According to vdW-DF2, ZrNb5N6 (P-6m2) has a DOS within ~0.4 eV of EF of 0.288 states/eV per atom. According to DFT (LDA), Sn (P4/nmm, #129) (uniaxially strained by -2% along [001]) has a DOS within ~0.4 eV of EF of 0.546 states/eV per atom, an energy difference ΔE with respect to the unstrained lattice of -0.641 meV per atom and a uniaxial stress σ (positive in tension) of -3.863 GPa. According to DFT-r2SCAN, SrMnCO2 (Pmmm) (+1% uniaxial strain along [100]) has a DOS within ~0.4 eV of EF of 0.148 states/eV per atom and a maximum spin magnetic moment on a single atom of 2.631 μB. At the DFT-PBEsol level, VTaO4 (I-4m2, #119) (collinear AFM, moments changing sign from one (101) plane to the next) (remark: doubtful) shows a DOS within ~0.4 eV of EF of 0.488 states/eV per atom. According to DFT-PBE, Nb3NiSe6 (P6_322, #182) (remark: not the ground state) has a DOS within ~0.4 eV of EF of 0.569 states/eV per atom, a spin polarisation near the Fermi level of -0.81 % and a maximum spin magnetic moment on a single atom of 0.720 μB. According to DFT-PBEsol, MnFe2PdNi8 (P4mm, #99) (uniaxially strained by +1.5% along [001]) has a DOS within ~0.4 eV of EF of 0.849 states/eV per atom, a spin polarisation near the Fermi level of -43.23 % and a maximum spin magnetic moment on a single atom of 3.263 μB. According to DFT-PBEsol, PdCuSn2 (P3m1, #156) has a DOS within ~0.4 eV of EF of 0.367 states/eV per atom. According to DFT-r2SCAN, Ti8CN3 (C222, #21) (+1.2% biaxial strain parallel to (001)) has a DOS within ~0.4 eV of EF of 0.474 states/eV per atom, an energy difference ΔE with respect to the unstrained lattice of 3.325 meV per atom and an average of the two in-plane principal stresses (tension taken as positive) of 3.659 GPa. According to DFT-r2SCAN, Ti4PtNi3Si4 (Pm, #6) (-1.2% biaxial strain parallel to (001)) (remark: doubtful: the average over energy may be far from the value at the Fermi level itself, and can even change the other way) has a DOS within ~0.4 eV of EF of 0.442 states/eV per atom. According to DFT (LDA), SnPt2WS8 (Cm) (remark: doubtful: the average over energy may be far from the value at the Fermi level itself, and can even change the other way) has a DOS within ~0.4 eV of EF of 0.278 states/eV per atom. According to DFT-r2SCAN, Fe (P4132) has a DOS within ~0.4 eV of EF of 0.682 states/eV per atom, a spin polarisation near the Fermi level of -52.17 % and a maximum spin magnetic moment on a single atom of 2.770 μB. Experimentally, Fe (γ (fcc)) has an ordered moment of 0.7 μB (for Fe, precipitates in fcc copper, 1.5-4.6 K, neutron diffraction). At the DFT-PBE level, RhPt3O8 (P2/m, #10) (remark: doubtful) shows a DOS within ~0.4 eV of EF of 0.341 states/eV per atom and a spin polarisation near the Fermi level of -18.93 %. According to DFT-PBE, TaCo3 (R-3m, #166) (at 10 gigapascals) has a DOS within ~0.4 eV of EF of 0.980 states/eV per atom. At the DFT (LDA) level, Ti2PdSi3 (C222, #21) shows a DOS within ~0.4 eV of EF of 0.762 states/eV per atom. At the DFT-PBE level, Mo10Ge3Si3 (Fmm2, #42) shows a DOS within ~0.4 eV of EF of 0.648 states/eV per atom. According to DFT-PBEsol, MgMn4S6 (R-3, #148) (-2.4% biaxial strain parallel to (0001)) has a DOS within ~0.4 eV of EF of 0.579 states/eV per atom, a spin polarisation near the Fermi level of -0.23 %, a maximum spin magnetic moment on a single atom of 2.858 μB, an energy difference ΔE with respect to the unstrained lattice of 6.429 meV per atom and an average of the two in-plane principal stresses (tension taken as positive) of -2.830 GPa. According to r²SCAN+rVV10, Ga2NAs (Cm) has a DOS within ~0.4 eV of EF of 0.055 states/eV per atom. According to DFT-PBE, HfTaC2 (P2/m, #10) has a DOS within ~0.4 eV of EF of 0.257 states/eV per atom. At the DFT-PBEsol level, MgMn6Sn6 (P6/mmm, #191) (spin polarisation off) (remark: doubtful) shows a DOS within ~0.4 eV of EF of 1.654 states/eV per atom. At the rev-vdW-DF2 level, WSe3 (P6/mmm, #191) shows a DOS within ~0.4 eV of EF of 0.731 states/eV per atom. At the DFT-PBEsol level, Pt2Pd2GeSi (Cm) (+2.4% uniaxial strain along [010], other dimensions held) shows a DOS within ~0.4 eV of EF of 0.356 states/eV per atom, an energy difference ΔE with respect to the unstrained lattice of 7.042 meV per atom and a uniaxial stress σ (positive in tension) of 5.626 GPa. At the RPBE level, WFe2 (P63/mmc) (remark: doubtful) shows a DOS within ~0.4 eV of EF of 1.109 states/eV per atom, a spin polarisation near the Fermi level of 8.71 % and a maximum spin magnetic moment on a single atom of 1.313 μB. According to PBE+D3(BJ), Nb2WMoSe8 (Imm2, #44) (+1% biaxial strain parallel to (010)) (remark: doubtful) has a DOS within ~0.4 eV of EF of 0.394 states/eV per atom. At the DFT-PBEsol level, TiOs2 (P6_3/mmc, #194) shows a DOS within ~0.4 eV of EF of 0.993 states/eV per atom. At the DFT-PBE level, ZnCo3C (Pm-3m, #221) (spin polarisation off) (remark: doubtful) shows a DOS within ~0.4 eV of EF of 0.947 states/eV per atom. At the DFT-PBE level, La2Ni8AlGa (P-6m2, #187) (applied [1-100]–[0001] shear of +4.5%) shows a DOS within ~0.4 eV of EF of 0.673 states/eV per atom. According to DFT-PBEsol, Pb4FeRuTa2O12 (I4/mmm, #139) has a DOS within ~0.4 eV of EF of 0.183 states/eV per atom, a spin polarisation near the Fermi level of -65.77 % and a maximum spin magnetic moment on a single atom of 3.502 μB. According to DFT-r2SCAN, Sc2Ge2Te5 (P-3m1, #164) (ordered, space group P-3m1, 0% unlike pairs) has a DOS within ~0.4 eV of EF of 0.474 states/eV per atom. According to DFT-r2SCAN, ScRe2 (P63/mmc) has a DOS within ~0.4 eV of EF of 0.638 states/eV per atom. At the DFT (LDA) level, TiMoN2 (P-6, #174) (uniaxially strained by -1% along [11-20]) (remark: doubtful) shows a DOS within ~0.4 eV of EF of 0.239 states/eV per atom. At the PBE+D3(BJ) level, Pt4S3Se5 (P3m1, #156) (-2.4% biaxial strain in (0001), no Poisson relaxation) shows a DOS within ~0.4 eV of EF of 0.217 states/eV per atom, an energy difference ΔE with respect to the unstrained lattice of 19.27 meV per atom and an average of the two in-plane principal stresses (tension taken as positive) of -7.138 GPa. According to DFT (LDA), Ta2Si2CGe3 (Cmm2, #35) (at 4 gigapascals) has a DOS within ~0.4 eV of EF of 0.406 states/eV per atom.